Calculated properties

CaPbRu2O6 (Imm2) by DFT-PBE => theoretical density 7.435 g/cm3, average nearest-neighbour interatomic distance 2.087 angstrom, cell length a 5.547 angstrom, lattice parameter b 7.812 angstrom, cell length c 5.623 angstrom, mean Ca-site bond distance (CN = 5) 2.407 angstrom